Computed values

Calculations on Al at the Σ9 (114)[1-10] symmetric tilt grain boundary in fcc Cu (0.92 solute atoms per nm²) with PBEsol (remark: the same calculation in r2SCAN missed its lab check; a lower structure may exist) yield an E_seg at the most stable site (reference: most stable site in bulk Cu, negative = bound) of -0.11 eV.